ordered W0.75Mo0.25S1.75Se0.25 in P3m1, trigonal (+1% biaxial strain in the (0001) plane) was studied in GFN1-xTB (tight binding), where its energy relative to the unstrained cell equals 2.352 meV/atom and its mean in-plane stress, positive in tension equals 2.136 GPa.